Calculated properties

DFT-r2SCAN run on ZrSb2 (Fddd), biaxially strained by -1.5% in the (100) plane finished: density of states within about 0.2 eV of the Fermi energy = 0.589 states/eV per atom
MACE-MPA-0 (machine-learned potential) run on Sr2BiNbO6 (P4/mmm) finished: lowest optical phonon frequency at Γ (imaginary shown as negative) = -245.3 cm-1
PW91 run on Ba2NbTiO6 (P4/mmm) finished: calculated band-gap energy = 0.00 eV
DFT-PBEsol run on Ag2GaAlO4 (C2/m), on the lattice of Na2GaAlO4 (remark: doubtful) finished: hole effective mass (harmonic mean over directions) = 0.936 mₑ
SevenNet-0 (machine-learned potential) run on ordered GaP0.4As0.4Sb0.2 (R3m) finished: bulk modulus B_0 = 58 GPa
PBEsol+D3(BJ) run on AuZn2Sn2 (Ccc2) finished: density of states within about 0.2 eV of the Fermi energy = 0.394 states/eV per atom
DFT-r2SCAN run on Pb3ZrTi2O9 (Cmmm), at 8 GPa finished: atomic volume = 12.4 Å³/atom
DFT-PBE run on Pd4Al3Si (R3), lattice fixed to that of Pd4Ga3Si finished: calculated band-gap energy = 0.00 eV
PET-MAD-S 1.6 (machine-learned potential) run on ordered BaZr0.5Ti0.5O3 (P4/mmm), +2% axial strain in the [110] direction finished: strain-induced change in total energy = 4.326 meV/atom, tension-positive uniaxial stress = 4.956 GPa
AM05 run on CaCd2ZnO4 (Pm) finished: calculated band-gap energy = 0.67 eV
DFT (LDA) run on HfTaC2 (Cm) (remark: doubtful: it includes the strain energy of another functional's geometry) finished: E_form = -0.87 eV/atom
SevenNet-l3i5 (machine-learned potential) run on ordered PbZrS0.5Se2.5 (Amm2) finished: lowest optical phonon frequency at Γ (imaginary shown as negative) = -50.22 cm-1